compound & symmetry & system & functional & result \\
\hline
tetragonal TbTi₂Ga₄ & I4/mmm & - & DFT-PBEsol & ΔH$_{f}$ -0.59 eV per atom \\
La$_{3}$Si$_{6}$N$_{11}$ & P4bm & - & DFT-r2SCAN & shear modulus μ 104 GPa; Young's modulus (Y) 258 GPa \\
LiTi$_{3}$O$_{6}$ & C2/c & (0 2 3) surface plane & DFT-r2SCAN & work function 3.14 eV \\
La3Sb2Te & Immm & - & DFT-PBEsol & ΔH$_{f}$ -1.41 eV per atom \\